DFT results

* Ga2AlAs2Sb [Pmn2_1], Sn(Sb) center, 1 in 4: PBEsol computed gap between filled and empty levels 0.000 eV
* In2AlGaSe2Te2 [Pm], 2D sheet, 2 layers: PBE+D3(BJ) electron effective mass 0.18 electron masses
* ordered Hf0.5Zr0.5S2 [P-3m1], Nb(Zr) center, 1 in 9: r2SCAN+rVV10 (remark: doubtful) net spin moment of the cell 1 μB
* ordered Mg0.75Zn0.25O [Pm-3m], v(Mg)× center, 32-atom cell: PBEsol (remark: doubtful: the moment doesn't fit the electron count, so bands are partly filled on this k-mesh) net spin moment of the cell 0.714 μB, largest spin moment on one atom 0.044 μB
* ordered W0.25Mo0.75S2 [Cm]: PBE+D3(BJ) volume 17.2 Å³ per atom
* WZrSi2 (tungsten zirconium silicide) [Pmc2_1], (0 1 0) surface, 10.0 Å film: r2SCAN+SOC density of states within about 0.2 eV of the Fermi level 0.627 states/eV per atom
* SnSb2Te4 [R-3m]: HSE06 computed smallest direct gap 0.322 eV
* tetragonal chalcocite (Cu2S), (0 0 1) surface, 10.4 Å film: PBEsol+D3(BJ) electron affinity 3.69 eV; vs measured: Cu2S (phase not stated): electron affinity = 4.4 eV
* Cd2Mg3ZnO6 (cadmium magnesium zinc oxide) [Cm]: PBE (remark: doubtful) hole mass (harmonic mean over directions) 2.373 m_e
* BaSnS2 (barium tin sulfide), slab cut parallel to the (010) plane, about 12 Å thick: PBEsol computed band gap 1.73 eV
* cubic BaSnO3 [Pm-3m], v(Sn)× center, 40-atom cell, from the pure elements: PBEsol formation energy 10.61 eV
* ecandrewsite (ZnTiO3), (0001) surface, 9.2 Å film: PBEsol mean distance to the nearest neighbour 1.886 Å, distance between the film's outermost nuclei 7.227 Å, shortest distance between two atoms 1.850 Å
* Li2SnN2 (lithium tin nitride) [P-3m1], (10-11) surface, 10.1 Å film: PBEsol electron affinity 2.68 eV
* face-centered cubic Pt(0 0 1) surface, 6.0 Å film: WC density of states within about 0.2 eV of the Fermi level 1.911 states/eV per atom
* TiMoSSe3 [P3m1], v(Se)× center (site 5 of 6), 36-atom cell, from the pure elements: vdW-DF-cx (remark: doubtful: it includes the strain energy of another functional's geometry) formation energy 3.23 eV
* HfGeTe4(1 1 0) surface [Cmc2_1], 11.5 Å film: HSE06@PBE ionization energy 5.03 eV
* ordered Cd0.5Zn0.5Se [P3m1], v(Se)× center (next to 4 Cd), 32-atom cell, from the pure elements: PBEsol formation energy 2.43 eV
* ordered Zr0.5Ti0.5Si [P2_1/m]: LDA lattice constant a 5.112 Å, lattice constant b 3.673 Å, lattice constant c 6.696 Å, β of the conventional cell 91.31 °
* Cs2In2Br3F3 [R3m]: LDA formation energy -2.06 eV per atom
* CdHgZn2Se2S2 [Pm]: LDA volume 23.0 Å³ per atom
* ordered In0.5Ga0.5Se [R3m]: PBE+D3(BJ) volume 26.6 Å³ per atom
* HfZrTi2O8 [C222]: mBJ computed band gap 3.17 eV
* cubic RbMgF3, v(Rb)× center, 40-atom cell, from the pure elements: SevenNet-0 (machine-learned potential) formation energy 4.90 eV
* GaAl2AsSb2(1 0 0) surface [Imm2], 4.2 Å film: HSE03 ionization energy 5.53 eV
* Hf2Zr2C3N [R-3m], v(N)× center, 32-atom cell: r²SCAN density of states within about 0.4 eV of the Fermi level 0.173 states/eV per atom
* BeZnSi2C2S2, 2D sheet: vdW-DF-cx density of states within about 0.4 eV of the Fermi level 0.159 states/eV per atom
* PtPd, (101) film, about 14 Å thick ({111} on the underlying cubic axes), with Ru for the outermost Pt: PBEsol work function 5.33 eV
* In2AlAs3 (indium aluminum arsenide) [P3m1], Ge(As) center (site 5 of 6), 1 in 24: PBE (remark: doubtful: the moment doesn't fit the electron count, so bands are partly filled on this k-mesh) computed gap between filled and empty levels 0.000 eV
* Ga4SeS5 [P1]: PBE hole mass (harmonic mean over directions) 0.563 m_e, energy of mixing from Ga2Se3 and Ga2S3 in the Cc structure 3.775 meV/atom
* Cu3CdAl8 intermetallic [Cmmm]: PBEsol density of states within about 0.4 eV of the Fermi level 0.273 states/eV per atom
* PdAu3 intermetallic, slab cut parallel to the (111) plane, about 9 Å thick, with Cu for the outermost Au: vdW-DF-cx (remark: doubtful) density of states within about 0.2 eV of the Fermi level 0.339 states/eV per atom
* SnSi5 (tin silicide) [I-4m2]: LDA (remark: doubtful: the gap is so narrow that the bands may be inverted) electron effective mass 0.28 electron masses